Calculated properties

Si vacancy near the Al2O3/4H-SiC(0001) interface, in 4H-SiC, 4.0 Å from C-face Al2O3/4H-SiC(000-1) interface 2, site coordinated by 4 C by r²SCAN (remark: one site in one model; the defect moves or rebonds away from this site; includes a wider rearrangement of the stack; involves a charge that breaks a bond of the interface's own; not converged with the cell's size; the same calculation in HSE06 missed its lab check) => +2/-2 trap level above the valence band edge of 4H-SiC 1.13 eV, -2/-3 trap level above the valence band edge of 4H-SiC 0.25 eV
O vacancy near the SiO2 interface on the polar faces of 4H-SiC (model 3), 3.8 Å into a-SiO2 from interface 1, SiO2/4H-SiC(0001) (Si face), 2 Si neighbors by HISS (remark: one site in one model; includes a wider rearrangement of the stack; its rebonding leaves an atom further out short of a bond; not converged with the cell's size; the same calculation in HSE06 missed its lab check) => +2/0 trap level above the valence band edge of 4H-SiC 1.52 eV